Task: estimate the rev-vdW-DF2 result for a two-dimensional (2D) nanosheet of monoclinic ordered Hf0.5Zr0.25Ti0.25S2 in Pm (1 layer).
Answer: cleavage energy 0.3 J/m²

Task: estimate the TM result for rhombohedral Y2GaTe in R-3m.
Answer: density of states N(E) averaged over approximately EF ± 0.2 eV 0.385 states/eV per atom and average electron speed at the Fermi level 5.544 10⁵ m/s

Q: What does PBEsol give for the point defect Ag_{Rh} in tetragonal Rh2Pt9Au in P4/mmm (1 in 4)?
A: The density of states N(E) averaged over approximately EF ± 0.4 eV is 1.394 states/eV per atom.

Q: What does LDA give for triclinic ordered RhAl0.625Ga0.375 in P1 (remark: doubtful: it includes the strain energy of another functional's geometry)?
A: The formation energy per atom is -0.8 eV/atom.

Task: estimate the r²SCAN result for the point defect P_{Te} (site 2 of 2) in trigonal Sn2AsTe in P-3m1 (1 in 9).
Answer: density of states N(E) averaged over approximately EF ± 0.4 eV 0.437 states/eV per atom

Task: estimate the PBEsol result for the (010) surface of Sc6Au5Ga in Cmmm (7.1 Å film).
Answer: surface formation energy 1.3 J/m²

Task: estimate the HSE06 result for the point defect Tl_{Pt}× (11-fold site) in tetragonal Pt5TlP in P4/mmm (28-atom cell, from the pure elements) (remark: doubtful: it includes the strain energy of another functional's geometry).
Answer: formation energy E_f 2.6 eV

Task: estimate the PBEsol+D4 result for tetragonal UPS(100) surface in P4/nmm (9.3 Å film) (remark: doubtful: it includes the strain energy of another functional's geometry).
Answer: surface formation energy 1.8 J/m²

Task: estimate the r²SCAN result for the point defect v_{La}× in tetragonal LaNiSiN in P4/nmm (32-atom cell).
Answer: mean outward relaxation of the nearest neighbours around the defect 0.143 angstrom and maximum host-atom displacement 0.182 angstrom

Q: What does HSE06 give for monoclinic ordered LaTe0.5Se0.25S0.25 in P2/m?
A: The volume per atom is 30 Å3/atom.

Q: What does LDA give for the point defect Pb_{Ca} in orthorhombic Ca2SnO4 (calcium orthostannate) in Pbam (1 in 8)?
A: The ΔE_sub is 4.9 eV.

Task: estimate the PBEsol result for rhombohedral TaNiSi(11-20) surface in R-3m (7.7 Å film).
Answer: work function Φ 4.5 eV

Q: What does PET-MAD-S 1.6 (machine-learned potential) give for monoclinic Ta5Mo3 in C2/m?
A: The lowest optical-branch frequency at the BZ center (negative for an imaginary mode) is 84.21 cm⁻¹.

Q: What does HISS give for a sheet of HfZrSSe3 in Cm (3 layers) (remark: doubtful)?
A: The CBM depth below vacuum is 5.1 eV.

Task: estimate the DD-PBE0 result for the point defect W_{Zn} in zinc-blende ZnS in F-43m (1 in 16).
Answer: computed max. energy gap near EF 2.306 eV and computed energy gap between occupied and unoccupied states 1.181 eV
When undoped ZnS (zinc blende, F-43m) is measured, the band gap is 3.68 eV (direct, bulk).

Q: What does HSE06 give for rhombohedral ordered HfAs0.5P0.5 in R-3m?
A: The density of states N(E) averaged over approximately EF ± 0.4 eV is 0.334 states/eV per atom.

Q: What does PBEsol give for the point defect v_{Mn}× in orthorhombic MnGa6 in Cmcm (28-atom cell)?
A: The mean outward relaxation of the nearest neighbours around the defect is -0.048 angstrom and the maximum host-atom displacement is 0.424 angstrom.

Q: What does MS-B86bl give for Zr3Rh2PdAlIn2 in Amm2?
A: The volume per atom is 18 Å3/atom.

Task: estimate the MACE-MPA-0+D3(BJ) (machine-learned potential) result for monoclinic Li4Nb4S7O in Cm.
Answer: formation energy per atom -1.5 eV/atom

Q: What does r2SCAN+SOC give for a neutral Mg interstitial in Mg5In2Ga in C2/m (32-atom cell)?
A: The density of states N(E) averaged over approximately EF ± 0.4 eV is 0.326 states/eV per atom.

Task: estimate the r²SCAN result for the point defect v_{N}× (site 4 of 6) in monoclinic ordered In0.375Ga0.625N in Cm (32-atom cell).
Answer: mean outward relaxation of the nearest neighbours around the defect -0.055 angstrom and maximum host-atom displacement 0.219 angstrom

Task: estimate the mBEEF result for the point defect v_{Ge}× (site 2 of 7) in triclinic ordered Si0.5Ge0.5 in P1 (28-atom cell) (remark: doubtful: a label or description may not fit the structure that was computed).
Answer: computed energy gap between occupied and unoccupied states 0.000 eV

Q: What does r²SCAN give for the point defect v_{N}× (site 1 of 3) in orthorhombic SrCa2WN4 in Pmn2_1 (32-atom cell)?
A: The computed max. energy gap near EF is 1.577 eV and the computed energy gap between occupied and unoccupied states is 0.774 eV.

Task: estimate the LAK result for a neutral Pb interstitial in Cs2PbSn2Te4 in C2/m (27-atom cell, from the pure elements) (remark: doubtful: it includes the strain energy of another functional's geometry).
Answer: formation energy E_f 1.6 eV

Q: What does HSE06 give for orthorhombic ordered Ga0.6Al0.4P0.8Sb0.2(010) surface in Imm2 (4.0 Å film)?
A: The CBM depth below vacuum is 3.4 eV.

Q: What does r2SCAN+rVV10 give for a two-dimensional (2D) nanosheet of CdCl2-type cobalt(II) chloride (2 layers)?
A: The cleavage energy is 0.2 J/m².

Q: What does MS0 give for orthorhombic Ca2AgN(001) surface in Cmcm (14.6 Å film) (remark: doubtful: it includes the strain energy of another functional's geometry)?
A: The surface formation energy is 0.6 J/m².

Task: estimate the PBEsol result for Sc6GeTe3S2 in C2.
Answer: formation energy per atom -1.4 eV/atom

Task: estimate the r²SCAN result for the (110) surface of SrCa2Au3 in P4/mmm (7.7 Å film).
Answer: surface formation energy 0.7 J/m²

Q: What does PBEsol give for the (100) surface of ZrTa2WC4 in I-4m2 (8.9 Å film)?
A: The density of states N(E) averaged over approximately EF ± 0.2 eV is 0.413 states/eV per atom.

Q: What does HSE06 give for orthorhombic Ir2Pt in Cmcm?
A: The computed E_gap is 0.0 eV.

Q: What does MS-B86bl give for Ag3Te2 in P-421m (remark: doubtful: it includes the strain energy of another functional's geometry)?
A: The formation energy per atom is -0.1 eV/atom.